Computed values

[r²SCAN + transition-state theory with r²SCAN vibrations] RhSi in Pnma, No. 62, vacant Rh site (Va_Rh) (remark: this method missed its lab check on diffusion in compounds; a lower path may exist): log10 of the defect's own diffusion coefficient in cm²/s at 300 °C (along a) = -24.1
[PBEsol + transition-state theory with r²SCAN vibrations] IrSi in Pnma, No. 62, Ir self-interstitial (Ir_i) (remark: the same calculation in r2SCAN missed its lab check on diffusion in compounds; the perfect crystal would probably distort at 0 K; the crystal distorts easily, so it may depend on the cell): log10 of the defect's own diffusion coefficient in cm²/s at 300 °C (along b) = -18.5
[r²SCAN + transition-state theory with r²SCAN vibrations] Pd2Si in P-62m, No. 189, Si on Pd's site paired with one Pd vacancy (remark: this method missed its lab check on diffusion in compounds; its lowest form is 2 × Pd vacancy plus Si interstitial; the vibrations may not be converged with the k-points; a lower path may exist; the crystal distorts easily, so it may depend on the cell; may be far off, as the crystal is nearly unstable): log10 of the defect's own diffusion coefficient in cm²/s at 300 °C (in the basal plane) = -11.2
[PBEsol + transition-state theory with r²SCAN vibrations] Pt adatom on Al-terminated fluorite PtAl2(111), ideal surface with the energetically preferred termination (remark: the same calculation in r2SCAN missed its lab check on pure metals' adatoms; a lower form of the defect may exist): log10 of the defect's own diffusion coefficient in cm²/s at 300 °C = -17.7, log10 of the surface mass-transport diffusivity δD in cm³/s at 100 °C (stoichiometric crystal) = -50.1, log10 of the surface mass-transport diffusivity δD in cm³/s at 300 °C (stoichiometric crystal) = -35.8, log10 of the surface mass-transport diffusivity δD in cm³/s at 400 °C (stoichiometric crystal) = -31.8